Computed values

elementary step CH2NC* + O* → CHNC* + OH* on Mo(111) by r²SCAN+rVV10//rev-vdW-DF2 (remark: the same calculation in rev-vdW-DF2 missed its lab check) → activation barrier from the separately adsorbed reactants 1.10 eV
reaction Ru(CH2CHCHCH2)(PhEt)* + O* → Ru(cyclo[C(CH2CH2)CHCHCHCHCH])(CH2CHCHCH2)* + OH* on Ru(10-15), PhEt: ethylbenzene by rev-vdW-DF2 (remark: this method missed its lab check; only an estimate, as no saddle converged; further bonds break past the saddle) → activation barrier from the separately adsorbed reactants 1.82 eV
elementary step CH2C(O)CCO* + O* → CHC(O)CCO* + OH* on Ir(211) by r²SCAN+rVV10//rev-vdW-DF2 (remark: the same calculation in rev-vdW-DF2 missed its lab check) → activation barrier from the separately adsorbed reactants 1.76 eV
surface reaction NH* + O* → OH* + N* on the Co/Si-terminated CoSi(100) surface by rev-vdW-DF2 (remark: this method missed its lab check) → activation barrier from the separately adsorbed reactants 1.01 eV
elementary step Al(CH3)3Cl* + Ti(CH3)Cl2* → Ti(CH3)2Cl2* + Al(CH3)2Cl* on the Al-terminated (110) surface of γ-TiAl by optB88-vdW//rev-vdW-DF2 (remark: the same calculation in rev-vdW-DF2 missed its lab check; the saddle is only one stage's, and another may be higher; DFT didn't follow the whole path) → activation barrier from the separately adsorbed reactants 0.21 eV
Ta(CH3)3Cl2(a) + Al(a) → Ta(CH3)3Cl(a) + AlCl(a) on Al3Ta(110) (Al-terminated) by rev-vdW-DF2 (remark: this method missed its lab check; an adsorbed state has a lower form, perhaps behind a barrier; the path may rise further; only an estimate, as no saddle converged) → activation barrier from the separately adsorbed reactants 0.12 eV
elementary step CH2C(O)O* + O* → CHC(O)O* + OH* on Rh(211) by rev-vdW-DF2 (remark: this method missed its lab check) → activation barrier from the separately adsorbed reactants 1.41 eV
reaction SiH4* + Cl* → SiH3* + HCl* on Mo/Si-terminated tetragonal MoSi2(110) by rev-vdW-DF2 (remark: this method missed its lab check; the top lies below the separated reactants or products) → activation barrier from the separately adsorbed reactants 1.13 eV
ligand-elimination step WCl* + H* → W* + HCl* on W(110) by r²SCAN+rVV10//rev-vdW-DF2 (remark: the same calculation in rev-vdW-DF2 missed its lab check; only an estimate, as no saddle converged; the top lies below the separated reactants or products) → activation barrier from the separately adsorbed reactants 2.52 eV
reaction ScCp3* + H* → ScCp2* + CpH* on Al/Sc-terminated Al3Sc(111) by optB88-vdW//rev-vdW-DF2 (remark: the same calculation in rev-vdW-DF2 missed its lab check; only an estimate, as no saddle converged) → activation barrier from the separately adsorbed reactants 1.80 eV
reaction SiN(CH3)2* + H* → HN(CH3)2* + Si* on Si-terminated C54-TiSi2(111) by r²SCAN+rVV10//rev-vdW-DF2 (remark: the same calculation in rev-vdW-DF2 missed its lab check; the saddle is only one stage's, and another may be higher; DFT didn't follow the whole path) → activation barrier from the separately adsorbed reactants 1.15 eV
reaction Rh(CH2CHCH2)(CO)2* + H* → Rh(CO)2* + CH3CHCH2* on the Al/Rh-terminated RhAl(110) surface by r²SCAN+rVV10//rev-vdW-DF2 (remark: the same calculation in rev-vdW-DF2 missed its lab check; the saddle is only one stage's, and another may be higher; DFT didn't follow the whole path) → activation barrier from the separately adsorbed reactants 0.84 eV
the reaction HCl* + O* → OH* + Cl* on Si-terminated Mo5Si3(110) by r²SCAN+rVV10//rev-vdW-DF2 (remark: the same calculation in rev-vdW-DF2 missed its lab check) → activation barrier from the separately adsorbed reactants 0.11 eV
surface step SiCH3* + H* → CH4* + Si* over Si-terminated TaSi2(10-12) by RPBE//rev-vdW-DF2 → activation barrier from the separately adsorbed reactants 2.12 eV
reaction TiNCl2* + H* → TiNCl* + HCl* on the N/Ti-terminated TiN(100) surface by r²SCAN+rVV10//rev-vdW-DF2 (remark: the same calculation in rev-vdW-DF2 missed its lab check; freeing the products takes more than this barrier; only an estimate, as no saddle converged; a reactant or product has no intact minimum) → activation barrier from the separately adsorbed reactants 2.66 eV
the reaction NH2* + O* → NH* + OH* on Al-terminated Al3Ti(110) by rev-vdW-DF2 (remark: this method missed its lab check) → activation barrier from the separately adsorbed reactants 0.83 eV